DFT results

Sc on W's site in free-standing monolayer 2H-WSe2; rev-vdW-DF2 (remark: a further charge may be stable); q at EF = E_VBM + Eg/2 -1 e
Nb_Mo in freestanding 1L MoS2 (2H phase, biaxial strain ε = −2%); dielectric-dependent range-separated hybrid r2SCAN; q at EF = E_VBM + Eg/2 -1 e; largest stable q (signed) 0.00 e; most negative thermodynamically stable charge -1 e
Mo_ad on free-standing ML 2H-WS2; dielectric-dependent range-separated hybrid r2SCAN (remark: a charge is only barely stable); q at EF = E_VBM + Eg/2 1 e; largest stable q (signed) 1 e; most negative thermodynamically stable charge -1 e